[PBEsol+DMFT at 600 K] spinel MnFe2O4 [Fd-3m]: proportion of states on the magnetic ions at that gap's poorer edge = 45 %
[r2SCAN+rVV10] RaBa2Sb2 [Pnma]: density ρ = 5.52 g cm⁻³, formation energy with respect to competing phases = 13 meV per atom, cohesive energy = 3.58 eV/atom
[r2SCAN+U] Ba2NiPoO6 [Fm-3m]: density ρ = 7.51 g cm⁻³
[DFT-r2SCAN] Ca3Mn2As2F4 [I4/mmm]: volume per atom = 16.3 Å³ per atom
[G0W0 with the Wannier-Mott model (from r2SCAN)] LuN [Fm-3m] (remark: with the Wannier-Mott model standing in for that equation, estimated for the indirect exciton, with the direct one at 1.50 eV): calculated optical band gap (G0W0-BSE) = 0.78 eV; vs experimental value: band gap 1.6 eV (rock-salt)
[DFT-r2SCAN] intermetallic SrFe2Al9 [P6/mmm]: density ρ = 3.46 g cm⁻³, formation energy with respect to competing phases = -4 meV per atom, cohesive energy = 3.87 eV/atom, DOS(EF) = 0.39 per eV per atom
[DFT-r2SCAN] cation-ordered orthorhombic ZnTiN2: volume per atom = 12.0 Å³ per atom
[DFT-r2SCAN] NiGeTe [P21/c], no spin: volume per atom = 19.1 Å³ per atom
[DFT-PBE] D03 Fe3Co [Fm-3m]: maximum magnetic moment on an individual atom = 2.65 Bohr magnetons, magnetisation μ0M = 2.35 T, unsigned degree of spin polarisation at EF = 18 %, E(lowest non-FM order) − E(FM) = 193 meV per magnetic atom; vs experimental value: Fe3Co (phase not stated): saturation magnetisation 2.504 T (298 K)
[r2SCAN+rVV10] InGaSe3 (indium gallium selenide) [R3m]: density ρ = 5.55 g cm⁻³, formation energy with respect to competing phases = 20 meV per atom, cohesive energy = 3.43 eV/atom
[DFT-r2SCAN] CuMnO(SO4) [C2/c]: volume per atom = 11.5 Å³ per atom
[DFT-r2SCAN] Na2LiCuTe2 [P-4m2]: volume per atom = 23.4 Å³ per atom
[DFT-r2SCAN] RuB (ruthenium boride) [P63/mmc], (11-21) surface plane: surface energy = 2.76 J m⁻²
[DFT-r2SCAN] KFeTi2Se4 (potassium iron titanium selenide) [R-3m]: volume per atom = 21.2 Å³ per atom
[DFT-PBE] La4Eu3Rh4Te5 [R-3m]: formation energy per atom = -1.27 eV/atom
[DFT-r2SCAN] GdRhPb2 [Cmcm]: formation energy per atom = -0.50 eV/atom